Calculated properties

Formula; Symmetry; Case; Method; Remark; Result
ZnAc2O4; P4_2/ncm; -; HSE06; -; calculated VBM–CBM gap 3.10 eV
(100) PrCsBr4 surface; P4/nbm; against: GaAs; r²SCAN+rVV10; "about 1.3 eV less on a face of like energy; 4f levels left out"; "VBM depth below vacuum (semi-local functional) 7.47 eV; semi-local DFT electron affinity (EA) 4.43 eV"
YMgAlSiO6; Ibca; -; HSE06; -; calculated VBM–CBM gap 6.34 eV
V5Ge3; I4/mcm; -; r2SCAN; -; incompressibility 143 GPa
ReMo8Al6N18; Amm2; rich: N; r2SCAN; -; surface energy of the easiest face's energetically favored termination at the upper limit of the N chemical potential 0.92 J/m2
Li3ScO3; R-3; -; r²SCAN+rVV10; -; cell volume per atom 9.5 Å3/atom
CsNaO; R-3m; ion: Na, by: vacancy, directions: 1; a search for hops corrected in HSE06 (with a learned potential, which alone relaxed some or all structures); -; E_m(V_Na) along the lowest-barrier path (HSE06) 0.14 eV
Li5Ge2; R-3m; -; r²SCAN+rVV10; -; total magnetic moment per atom 0.00 Bohr magnetons per atom